Task: estimate the RPBE//rev-vdW-DF2 result for the CCCHCHCC adsorbate on Mo(110) (remark: the same calculation in rev-vdW-DF2 missed its lab check).
Answer: ΔE_form (ref. CH4(g) and H2(g)) 6.72 eV

Q: What does HSE06 (relaxed in HSE06) give for nitrogen substituting for oxygen in amorphous indium zinc oxide with In:Zn = 2:1 (O site, host d(O–In) = 2.09, 2.22, 2.25 Å and d(O–Zn) = 2.47 Å, E_F = E_CBM, μ = ½E(N2) and ½E(O2)) (remark: a learned potential made the glass; not checked against measurements, and a related check on crystals missed; one site in one model; includes a lasting rearrangement of the glass)?
A: The charged-state formation energy (q = -1) is 3.72 eV.

Task: estimate the HSE06 hybrid DFT result for a-In-Ga-Zn-O (In:Ga:Zn = 2:1:1) containing an O_i defect (at a site where it rests at charge 0 as a peroxide ion, with O bonded to Ga at 1.87 Å, In at 2.22 Å, and O bonded to Zn at 2.12 Å, In at 2.13 Å, In at 2.50 Å, Fermi level at the conduction band minimum, against ½O2) (remark: a learned potential made the glass; not checked against measurements, and a related check on crystals missed; one site in one model).
Answer: charged-state formation energy (q = 0) 1.30 eV

Task: estimate the HSE06 (relaxed in HSE06) result for a-In-Zn-O (In:Zn = 1:2) containing an F_i defect (fluoride site in the -1 state, F–cation distances 2.21 Å (In), 2.26 Å (In), 2.28 Å (Zn), E_F at the CB edge, w.r.t. ½F2) (remark: a learned potential made the glass; not checked against measurements; one site in one model).
Answer: charged-state formation energy (q = -1) -2.82 eV

Q: What does r2SCAN+rVV10//rev-vdW-DF2 give for CHNH adsorbed on Ni/Si-terminated NiSi(111) (remark: the same calculation in rev-vdW-DF2 missed its lab check)?
A: The formation energy taking CH4(g), NH3(g) and H2(g) as reference states is 0.71 eV.

Q: What does rev-vdW-DF2 give for the SiHCH3 adsorbate on Co(0001) (remark: this method missed its lab check)?
A: The formation energy taking CH4(g), SiH4(g) and H2(g) as reference states is -1.26 eV.

Q: What does rev-vdW-DF2 give for atomic H adsorbed on Si-terminated C54-TiSi2(111) precovered with 3.7 N(CH3)2 per nm² (slab cell with a surface area of 1.36 nm²) (remark: this method missed its lab check on clean surfaces)?
A: The E_form (ref. H2(g)) is -0.42 eV and the change in E_ads with respect to the pristine surface (positive = less strongly bound) is -0.15 eV.

Q: What does optB88-vdW//rev-vdW-DF2 give for Al(Me-amd)Cl adsorbed on Al/Ni-terminated NiAl(110) (Me-amd: N,N'-dimethylacetamidinate) (remark: the same calculation in rev-vdW-DF2 missed its lab check)?
A: The formation energy relative to Al(s), CH4(g), NH3(g), HCl(g) and H2(g) is 0.36 eV.

Q: What does HSE06 (relaxed in HSE06) give for a-In-Ga-Zn-O (In:Ga:Zn = 3:1:1) containing an O_i defect (site with a peroxide configuration at q = 0, one O bonded to two In (2.19, 2.25 Å), the other to Zn (2.05 Å) and In (2.23 Å), E_F at the CBM, referenced to ½O2) (remark: a learned potential made the glass; not checked against measurements, and a related check on crystals missed; one site in one model; includes a lasting rearrangement of the glass)?
A: The charged-state formation energy (q = -2) is -0.40 eV.

Q: What does HISS give for chlorine substituting for oxygen in amorphous indium gallium zinc oxide (In:Ga:Zn = 5:1:3) (O site with d(O–Ga) = 1.88 Å and d(O–In) = 2.16, 2.18, 2.23 Å in the defect-free cell, ε_F at CBM, μ = ½E(Cl2) and ½E(O2)) (remark: a learned potential made the glass; not checked against measurements; one site in one model)?
A: The charged-state formation energy (q = +1) is 3.21 eV and the charged-state formation energy (q = -1) is 4.32 eV.

Task: estimate the RPBE//rev-vdW-DF2 result for SiCl2CH3(ads) on HfSi(210) (Si-term., b < c < a) (remark: the same calculation in rev-vdW-DF2 missed its lab check).
Answer: E_form using CH4, SiH4, HCl and H2 gases as references -1.85 eV

Q: What does RPBE//rev-vdW-DF2 give for TiF adsorbed on Al-terminated γ-TiAl(110) (remark: the same calculation in rev-vdW-DF2 missed its lab check; may include the slab's own magnetism)?
A: The reaction energy of formation from solid titanium, gaseous HF and gaseous H2 is -1.65 eV.

Q: What does rev-vdW-DF2 give for AlH(CH3)2Br on the Al-terminated (110) surface of Al3Ta (remark: this method missed its lab check)?
A: The formation energy referenced to solid Al and gas-phase HBr, CH4 and H2 is -1.38 eV.

Task: estimate the rev-vdW-DF2 result for Hf(HN(CH3)2)(N(CH3)2)2(NH) adsorbed on Hf/N-terminated HfN(100) (remark: this method missed its lab check; the program warned about an electronic state).
Answer: formation energy referenced to solid Hf and gas-phase CH4, NH3 and H2 0.25 eV

Task: estimate the RPBE//rev-vdW-DF2 result for Co(CH2CHCH) on the Si-terminated (111) surface of CoSi2 (remark: the same calculation in rev-vdW-DF2 missed its lab check).
Answer: reaction energy of formation from solid cobalt, gaseous CH4 and gaseous H2 3.29 eV

Q: What does r2SCAN+rVV10//rev-vdW-DF2 give for Mo(OH) adsorbed on Si-terminated t-MoSi2(112) (remark: the same calculation in rev-vdW-DF2 missed its lab check)?
A: The reaction energy of formation from solid molybdenum, gaseous H2O and gaseous H2 is -0.96 eV.

Task: estimate the optB88-vdW//rev-vdW-DF2 result for Ta(NH3)F(ads) on nitrogen-terminated ε-TaN(10-11) (remark: the same calculation in rev-vdW-DF2 missed its lab check).
Answer: formation energy referenced to solid Ta and gas-phase HF, NH3 and H2 -2.87 eV

Q: What does HSE06 hybrid DFT give for a-In-Ga-O (In:Ga = 1:2) containing an Cl_i defect (mean over sites, Fermi level at the conduction band minimum, against ½Cl2) (remark: a learned potential made the glass; not checked against measurements)?
A: The charged-state formation energy (q = -1) is -0.42 eV.

Task: estimate the r2SCAN meta-GGA result for oxygen vacancy near the a-ZrO2/a-SiO2 interface (distance to interface 1 = 0.3 Å, in a-ZrO2, neighbors 1 × Si, 1 × Zr, E_F − E_VBM(a-ZrO2) = 0, μ from the O2 molecule) (remark: one site in one model; not checked against measurements).
Answer: ΔH_f (q = +1) 3.84 eV and ΔH_f (q = 0) 5.63 eV

Q: What does r2SCAN meta-GGA give for oxygen vacancy near the a-Al2O3/a-InGa3Zn2O8 interface (a-Al2O3 side, 1.9 Å from interface 2, site with 2 Al nearest neighbors, Fermi level at the valence band maximum of a-InGa3Zn2O8, O2 molecule reference) (remark: one site in one model; not converged with the cell's size; a lower structure may be missing; not checked against measurements)?
A: The ΔH_f (q = +2) is 0.15 eV.

Q: What does optB88-vdW//rev-vdW-DF2 give for Ru(acac)2 adsorbed on Ru/Si-terminated CsCl-type RuSi(110) (acac: acetylacetonate) (remark: the same calculation in rev-vdW-DF2 missed its lab check)?
A: The formation energy referenced to solid Ru and gas-phase CH4, H2O and H2 is 9.38 eV.

Task: estimate the HISS result for fluorine substituting for oxygen in amorphous indium gallium zinc oxide (In:Ga:Zn = 2:1:3) (averaged over sites, E_F = CBM, ½F2 and ½O2 references) (remark: a learned potential made the glass; not checked against measurements).
Answer: charged-state formation energy (q = +1) -0.88 eV

Task: estimate the r2SCAN meta-GGA result for neutral V_C in TiC (space group Fm-3m) (element-rich limits at μ_i = μ_i(pure element) or where a vacancy formation energy reaches zero, other compounds neglected) (remark: not checked against measurements).
Answer: Ti-rich formation energy 0.00 eV and C-rich formation energy 0.80 eV

Task: estimate the r2SCAN+rVV10//rev-vdW-DF2 result for cyclo[C(C)CHCHCHCH] adsorbed on Rh(111) (remark: the same calculation in rev-vdW-DF2 missed its lab check; the slab's lower magnetic state isn't used).
Answer: ΔE_form (ref. CH4(g) and H2(g)) 6.22 eV